First-principles data

NiRh3Mg4 (R-3m), Ca_Mg defect (next to 3 Ni and 5 Rh), 1 out of 16 by rev-vdW-DF2 → density of electronic states g(E) within roughly 0.4 eV on either side of the Fermi level 0.690 states/eV per atom
Ga3ZnAg4Ca2 (C222) by r2SCAN → density of electronic states g(E) within roughly 0.4 eV on either side of the Fermi level 0.441 states/eV per atom
Co3MnB2 (Fmm2) by HSE06 → density of electronic states g(E) within roughly 0.4 eV on either side of the Fermi level 0.245 states/eV per atom, near-EF spin polarization -26.77 %, largest local magnetic moment (spin contribution) 3.272 μB
Pd3VTe8 (C2/m), P_Te defect (site 1 of 3), 1 out of 24 by PBEsol (remark: not the ground state) → density of electronic states g(E) within roughly 0.4 eV on either side of the Fermi level 0.576 states/eV per atom, near-EF spin polarization 16.79 %, M_tot per cell 4.475 μB, largest local magnetic moment (spin contribution) 1.552 μB
HfBaP2 (C2/m) by r2SCAN+rVV10 → density of electronic states g(E) within roughly 0.4 eV on either side of the Fermi level 0.157 states/eV per atom
RhIr9Fe2 (P4/mmm) by r2SCAN+rVV10 → density of electronic states g(E) within roughly 0.4 eV on either side of the Fermi level 0.925 states/eV per atom, near-EF spin polarization 11.76 %, largest local magnetic moment (spin contribution) 3.169 μB
La5Ni2Sb (Fmmm), Bi substituting for Sb, 1 in 4 by r2SCAN → density of electronic states g(E) within roughly 0.4 eV on either side of the Fermi level 1.117 states/eV per atom
Al8CuPtIr2 (P422), neutral V_Ir defect (next to 8 Al and 2 Cu), 24-atom supercell by LDA → density of electronic states g(E) within roughly 0.4 eV on either side of the Fermi level 0.405 states/eV per atom
InSnBa2 (Cm) by r2SCAN → density of electronic states g(E) within roughly 0.4 eV on either side of the Fermi level 0.581 states/eV per atom
Mg2FeO4 (Fddd), neutral Mg vacancy, 28-atom cell by PBEsol (remark: doubtful: it relaxed to a cell whose proportions differ from the given one's by over 8%) → density of electronic states g(E) within roughly 0.4 eV on either side of the Fermi level 0.403 states/eV per atom, near-EF spin polarization 76.88 %, M_tot per cell 14 μB, largest local magnetic moment (spin contribution) 2.914 μB
alpha-Sn (Fd-3m), Pt substituting for Sn, 1 in 32 by r2SCAN → density of electronic states g(E) within roughly 0.4 eV on either side of the Fermi level 0.240 states/eV per atom
Fe7NiB4 (Amm2), neutral B vacancy, 36-atom cell by r2SCAN → density of electronic states g(E) within roughly 0.4 eV on either side of the Fermi level 0.494 states/eV per atom, near-EF spin polarization -41.99 %, M_tot per cell 51.26 μB, largest local magnetic moment (spin contribution) 2.831 μB
InCu4Sr2Ge3 (P-4m2), neutral V_Cu defect (site 1 of 3), 30-atom supercell by AM05 → density of electronic states g(E) within roughly 0.4 eV on either side of the Fermi level 0.463 states/eV per atom
Sc2HfZr4Ti (P4/mmm) by HSE06 → density of electronic states g(E) within roughly 0.4 eV on either side of the Fermi level 1.131 states/eV per atom
Ti2Ge (I4/mmm) by HSE12s → density of electronic states g(E) within roughly 0.4 eV on either side of the Fermi level 0.793 states/eV per atom
Rh5Mg2B4 (Fmmm) by mBEEF → density of electronic states g(E) within roughly 0.4 eV on either side of the Fermi level 0.291 states/eV per atom
Heusler FeCo2Ge (Fm-3m), As substituting for Fe, 1 in 8 by PBEsol → density of electronic states g(E) within roughly 0.4 eV on either side of the Fermi level 1.129 states/eV per atom, near-EF spin polarization -65.61 %, M_tot per cell 40.29 μB, largest local magnetic moment (spin contribution) 2.844 μB
Sn3AuCa3Ge2 (P31m), Sc_Ca defect, 1 out of 9 by HSE06 → density of electronic states g(E) within roughly 0.4 eV on either side of the Fermi level 0.334 states/eV per atom
hcp Ru, substitutional vanadium, V doping level: 6.25% by OFR2 → density of electronic states g(E) within roughly 0.4 eV on either side of the Fermi level 0.835 states/eV per atom
Sc4P3Te (P63/mmc), Ta substituting for Sc (3-fold site), 12.5% Ta by r2SCAN → density of electronic states g(E) within roughly 0.4 eV on either side of the Fermi level 0.327 states/eV per atom
CuMnV10Si4 (I-42m) by AM05 (remark: doubtful: the average over energy may be far from the value at the Fermi level itself, and can even change the other way) → density of electronic states g(E) within roughly 0.4 eV on either side of the Fermi level 0.768 states/eV per atom
WNb3C4 (R-3m), Mo_W defect, 1 out of 4 by PBEsol → density of electronic states g(E) within roughly 0.4 eV on either side of the Fermi level 0.378 states/eV per atom
InZn4Ag (F-43m), Cd_Zn defect, 1 out of 16 by r2SCAN+D3(BJ) (remark: doubtful) → density of electronic states g(E) within roughly 0.4 eV on either side of the Fermi level 0.255 states/eV per atom
Co9WNb2 (P4/mmm), neutral V_W defect, 48-atom supercell by HSE06 → density of electronic states g(E) within roughly 0.4 eV on either side of the Fermi level 0.389 states/eV per atom
PdPtAg7 (P-6) by PBEsol → density of electronic states g(E) within roughly 0.4 eV on either side of the Fermi level 0.352 states/eV per atom, ΔE_mix vs. P-62m Pd2Ag7 and P-62m Pt2Ag7 -0.614 meV per atom
Zr2Hf5N7 (I4/mmm), Pb_Hf defect (site 1 of 3), Pb doping level: 20% by r2SCAN → density of electronic states g(E) within roughly 0.4 eV on either side of the Fermi level 0.234 states/eV per atom
Sc4CSe3 (Cmmm) by v2-sregTM → density of electronic states g(E) within roughly 0.4 eV on either side of the Fermi level 0.365 states/eV per atom
Mo3TiS5Se3 (Cm), neutral Se_S defect (site 2 of 5), 24-atom supercell by HSE06+D3(BJ) → density of electronic states g(E) within roughly 0.4 eV on either side of the Fermi level 0.163 states/eV per atom
NiRb4O4 (C2/m) by PBEsol → density of electronic states g(E) within roughly 0.4 eV on either side of the Fermi level 0.647 states/eV per atom, near-EF spin polarization -82.72 %, largest local magnetic moment (spin contribution) 0.900 μB
AgCo4Hf (F-43m), Rh_Co defect, 1 out of 16 by r2SCAN → density of electronic states g(E) within roughly 0.4 eV on either side of the Fermi level 0.879 states/eV per atom, near-EF spin polarization -55.65 %, largest local magnetic moment (spin contribution) 1.773 μB
InZn2LaMg (I-4m2), Pb_In defect, 1 out of 5 by HSE06 → density of electronic states g(E) within roughly 0.4 eV on either side of the Fermi level 0.409 states/eV per atom
BaMg6Al2 (P4/mmm), Sn substituting for Mg (12-fold site), 1 in 48 by TM → density of electronic states g(E) within roughly 0.4 eV on either side of the Fermi level 0.440 states/eV per atom